initially clean W(110) surface with H at a coverage of 1.2 × 10¹⁴ cm⁻², recoil ejection of H from the surface, momentum imparted along the outward normal to the topmost atom, H, held to the surface by 3 H-W bonds, 0.85 nm² surface cell at 0 K by PBEsol on r²SCAN geometries (remark: the same calculation in r2SCAN missed its lab check on differences between elements' cohesive energies) -> ΔE for removal of neutral H to infinity (all atoms frozen) 3.22 eV
a-InGaZnO4 with each replaced O exchanged for 2 F, 7.7 per nm², starting from the bare surface, recoil ejection of InF from the surface, kick along the outward normal to the group InF as a whole with ligands that it shared with its neighbours, which has 2 In-O, 3 In-F and 1 F-Zn bonds to the surface and whose In lies 1.78 Å below the highest atom, 1.16 nm² cell at 0 K by r2SCAN meta-GGA (remark: not checked against measurements; a learned potential made the glass) -> unrelaxed removal energy of neutral InF (all atoms fixed) 9.36 eV
bare wurtzite ZnO(10-10), recoil ejection of O from the surface, kick 25° from the outward normal at a random open azimuth to the O atom, which has 3 O-Zn bonds to the surface and is outermost, 1.34 nm² cell at 0 K by r²SCAN+rVV10 on r²SCAN geometries (remark: not checked against measurements) -> ΔE for removal of neutral O to infinity (all atoms frozen) 6.32 eV
slab of Si(100)-(2×1) with each dimer atom capped by one H and HF subsequently added at an areal density of 0.8 nm⁻², recoil ejection of H from the surface, momentum imparted along the outward normal to H lying 0.01 Å below the uppermost atom and held to the surface by 1 H-Si bond, 1.18 nm² surface cell at 0 K by PBEsol on r²SCAN geometries (remark: the same calculation in r2SCAN missed its lab check on differences between elements' cohesive energies) -> ΔE for removal of neutral H to infinity (all atoms frozen) 3.51 eV
bare MgO(100) modified by 2:1 F-for-O replacement (5.7/nm²), recoil ejection of Mg from the surface, outward normal kick, Mg site with 3 Mg-O and 2 Mg-F bonds to the surface, 2.27 Å down from the uppermost atom, 1.41 nm² surface cell at 0 K by HSE06 on r²SCAN geometries (remark: not checked against measurements) -> ΔE for removal of neutral Mg to infinity (all atoms frozen) 11.76 eV
reconstruction of clean monoclinic HfO2(001) in which 2 Br were then put in place of O at 2.8 per nm², recoil ejection of HfBr from the surface, outward normal kick, whole HfBr moiety, anchored by 3 Hf-O and 1 Hf-Br bonds, Hf 2.47 Å below the highest atom, 1.06 nm² cell, 0 K by PBEsol on r²SCAN geometries (remark: not checked against measurements) -> unrelaxed removal energy of neutral HfBr (all atoms fixed) 17.64 eV
initially bare Cu(111), then modified (added O: 4.6 per nm²), recoil ejection of O from the surface, kick along the outward normal to the O atom, which has 3 O-Cu bonds to the surface and is outermost, 0.66 nm² cell at 0 K by RPBE on r²SCAN geometries (remark: the same calculation in r2SCAN missed its lab check on differences between elements' cohesive energies) -> ΔE for removal of neutral O to infinity (all atoms frozen) 4.23 eV
restructured clean monoclinic ZrO2(001) slab, recoil ejection of O from the surface, momentum imparted along the outward normal to O lying 1.62 Å below the uppermost atom and held to the surface by 3 O-Zr bonds, 1.07 nm² surface cell at 0 K by PBEsol on r²SCAN geometries (remark: not checked against measurements) -> ΔE for removal of neutral O to infinity (all atoms frozen) 9.87 eV